monoclinic HfO2 (P21/c), Nb on Hf's site, charge 0, spin 1/2, about C1 symmetry
functional: r²SCAN on HSE06 geometries
net spin on all the Hf atoms: 0.05 electrons
net spin on all the Nb atoms: 0.75 electrons
net spin on all the O atoms: 0.20 electrons

V_Si near the Si4O5N2/Si(001) interface, 2.1 Å from interface 1 into the Si, bonded to 4 Si atoms
functional: HSE06 hybrid DFT
remark: one site in one model; this method missed its lab check
isotropic Si-29 hyperfine coupling of the atom with the most spin (charge state +1): -380.8 MHz

alpha-quartz silicon(IV) oxide, C_{Si}–F_{O} center, overall spin moment 0 μB when the defect charge is +1, 1 μB when it is 0, metastable arrangement when it is 0
functional: HSE06 hybrid DFT
mass-weighted displacement ΔQ between the charge states (+1/0): 2.59 amu^½ Å
largest displacement of an atom between the charge states (+1/0): 0.19 Å

interstitial H near the interface of Si2N2O on Si(001), 4.5 Å into the amorphous Si2N2O from interface 2, bonded to 1 N at charge +1, bonded to 1 N at charge -1
functional: HSE06 hybrid DFT
remark: one site in one model; one charge is only metastable; its depth differs with its charge; this method missed its lab check
transition level above valence band of Si (+1/0): 4.03 eV
transition level below conduction band of Si (+1/0): -2.90 eV
transition level above valence band of amorphous Si2N2O (+1/0): 5.66 eV
transition level below conduction band of amorphous Si2N2O (+1/0): -0.65 eV